Calculated properties

According to r2SCAN, from the Fermi surface, rhombohedral Sc2Co3Al (space group R-3m) has a mean plasma frequency of 2.68 eV.